Calculated properties

When wurtzite GaN co-doped with Li (2.08% of cation sites) and Si (4.17% of cation sites) (fully relaxed, single Ga45Si2LiN48 SQS) is calculated with DFT (LDA) (remark: not checked against measurements), the a-axis length is 3.144 angstrom and the c-axis lattice parameter is 5.123 angstrom.
We ran PBEsol (partly with r2SCAN force constants) + T-matrix and Boltzmann transport on Cl_N in wurtzite AlN [P6_3mc] (defects of charge +2, no scattering by free electrons or holes, mean over crystal directions) (remark: the same calculation in r2SCAN missed its lab check on dopants that give free carriers; the defect's scattering is probably a little low) and found that its critical defect concentration for a 10% drop in κ_L at 300 K is 5.5e+18 per cm³ and its critical defect concentration for a 50% drop in κ_L at 300 K is 8.8e+19 per cm³.
When charge-compensated Al/Si co-doped polar orthorhombic Hf0.5Zr0.5O2 (Pca2_1) with Al on 12.5% and Si on 6.25% of cation sites and vacancies on 3.12% of O sites (unstressed, one Hf13Zr13Al4Si2O62 special quasi-random structure, single-domain, long axis labelled 1, positive 3 along the polarization relative to the fluorite parent phase) is calculated with DFT-PBEsol (remark: not checked against measurements; uncertain, as one strain is very soft), the piezoelectric strain constant d31 is -17.7 pm/V, the piezoelectric strain constant d32 is -1.0 pm/V, the piezoelectric strain constant d15 is -20.5 pm/V and the piezoelectric strain constant d24 is 14.2 pm/V.
We ran transition-state theory on r2SCAN+rVV10 on the reaction Cl* + H* → HCl(g) (recombinative desorption) at neighbouring atoms of two dimers in one row (Ge-Cl and Ge-H) on otherwise bare Si0.5Ge0.5(001)-2×1 surface, biaxially strained by −2.0% to match the in-plane lattice of Si (slab model with a 2.36 nm² lateral cell) (remark: this method missed its lab check on barriers; one random arrangement of the alloy; the products lie above the transition state; the saddle may be that of another motion) and found that its log10 of the rate constant in s⁻¹ at 400 °C is 3.8, its log10 of the rate constant in s⁻¹ at 600 °C is 6.3, its log10 of the rate constant in s⁻¹ at 800 °C is 7.8 and its log10 of the rate constant in s⁻¹ at 1000 °C is 8.8.
When vacancy-compensated Ca-doped wurtzite GaN (Ca on 6.25% of cation sites, vacancies on 2.08% of N sites) (fully relaxed, one Ga45Ca3N47 SQS, uniform switching through the layered hexagonal (P6_3/mmc) structure) is calculated with DFT-PBEsol (remark: the same calculation in r2SCAN+rVV10 missed its lab check; real films switch at far lower fields), the ideal coercive field from the steepest point of the switching energy profile, forward is 38.5 MV/cm and the intrinsic coercive field from the maximum slope of the switching path, backward is 38.5 MV/cm.
We ran rev-vdW-DF2 on Ga in place of one Si atom in the top plane of the Si-terminated hexagonal MoSi2(10-11) surface and found that its Δz of Ga from the topmost clean-surface atoms (positive outward) is 0.28 angstrom, its off-center displacement of Ga is 0.34 angstrom, its nearest-neighbor Ga–Si distance is 2.63 angstrom, its nearest-neighbor Ga–Mo distance is 2.76 angstrom, its partial charge on Ga from Bader analysis is 0.14 e and its maximum displacement of the host atoms is 0.12 angstrom.
When a C atom (in C12H31N4W; bonded to N and 3 C; one of 2 alike) of reacted W(NtBu)2(NMe2)2 (turned into C12H31N4W (with H from the slab, on O)) on OH-terminated amorphous Al2O3 (7.2 OH nm⁻²) (coverage = 0.45/nm2) is calculated with HSE06 ΔSCF on r2SCAN+rVV10 geometries (remark: its lab check passed, but had no case like this; one small patch, and a learned potential made the glass; the surface is metastable, as it has a lower form; other products may be lower), the carbon 1s ionisation energy referred to the adsorbate-free surface's vacuum level after calibration against a single measured line is 291.48 eV.
We ran rev-vdW-DF2 on the band of the O-H stretch of OH bonded to Si (one mode per cell) at the reacting site after the step O-HfCl3* + N2H4 → O-HfCl2(NHNH2)* + HCl (earlier: HfCl4 binds at O-H and loses Cl as HCl) on α-cristobalite SiO2(101) with 4.9 single silanols per nm² (1.6 nm² cell) (remark: the product may have lower forms) and found that its mean length of the bonds involved in the stretch is 0.972 angstrom.
When the reaction PH3(g) → PH2* + H* (dissociative adsorption) at the two atoms of one dimer (bare Si and bare Si) on clean Si(001)-(2×1) with one subsurface Sb atom just below the reaction site (slab model with a 2.36 nm² lateral cell) is calculated with r2SCAN+rVV10, the d(P-Si) of the new bond, product is 2.27 angstrom and the d(H-Si) of the new bond, product is 1.49 angstrom.
When a rearranged form of fluorinated β-Ga2O3(010), with terminal F and bridging F, after replacing 2.9 O per nm² by 2 F each (periodic surface cell, 1.37 nm² in area) is calculated with RPBE//r2SCAN+rVV10 (remark: a rebuilt layer, which a real surface needn't reach), the ΔE_vac vs. the unmodified surface (referenced to the potential deep in the slab) is -0.05 eV.
We ran DFT-PBEsol on rs-AlN with 12.5% Zr and 4.17% charge-compensating vacancies on the cation sites (fully relaxed, single Al40Zr6N48 SQS) (remark: the same calculation in r2SCAN+rVV10 missed its lab check) and found that its energy referenced to the wurtzite polymorph is 133.1 meV per formula unit.
We ran RPBE//rev-vdW-DF2 on the Al(CH3)3F* fragmentation step giving Al(CH3)2F* + CH3* on an Rh(111) slab (remark: a bond is so stretched that an adsorbate may be little more than its pieces; a pose with a barely broken bond is lower; the path may not begin at the reactant's pose; DFT didn't follow the whole path) and found that its forward activation barrier from the adsorbed reactant is 0.41 eV.
When a C atom (bonded to 2 H, C and S) of intact adsorbed BuSH on bare TiSi2 (001) substrate (C54 phase) (coverage = 0.64/nm2) is calculated with RPBE ΔSCF on r2SCAN+rVV10 geometries (remark: its lab check passed, but had no case like this; the thin slab distorts; the surface is metastable, as it has a lower form), the C 1s XPS peak position on a Fermi-referenced binding-energy scale calibrated with one measured line is 285.67 eV.
When W_C in diamond (C) (q = +1, 1 unpaired spin, without phonon-carrier scattering) is calculated with HSE06 (partly with r2SCAN force constants) + T-matrix and Boltzmann transport (remark: the same calculation in r2SCAN missed its lab check on dopants that give free carriers; leaves out scattering by the defect's spin or reorientation; rough, as its electronic state depends on the k-points; the force constants are rough), the lattice thermal conductivity at 300 K for a defect concentration of 1 × 10¹⁷ cm⁻³ is 2560 W m-1 K-1, the lattice thermal conductivity at 300 K for a defect concentration of 1 × 10¹⁸ cm⁻³ is 2270 W m-1 K-1, the κ_L at 300 K with 1 × 10¹⁹ defects/cm³ is 1330 W m-1 K-1 and the lattice thermal conductivity (LTC) with 1 × 10^20 defects/cm^3 at T = 300 K is 349 W m-1 K-1.
We ran LDA on r2SCAN+rVV10 geometries on Mg in place of Ti paired with a vacancy of O at the head-to-tail 90° domain wall on (101) in tetragonal PbTiO3 (charge 0, defect at (0.5, 0.5, 0.5) and (0.5, 0.5, 0) of the non-polar parent's cell, one defect per 89 Å² of wall) (remark: not checked against measurements) and found that its defect–domain-wall binding energy (positive = attractive) is 0.299 eV and its magnitude of ΔE between the domains on either side of the wall is 0.186 eV.
We ran r2SCAN+rVV10 on B-doped rutile TiO2 with 2 B replacing Ti and 1 O vacancy per 16 formula units (stress-free P1 structure, lowest-energy arrangement identified) (remark: not checked against measurements) and found that its O character of the VBM is 0.97, its fractional contribution of titanium to the conduction band edge is 0.94 and its fractional contribution of oxygen to the conduction band edge is 0.06.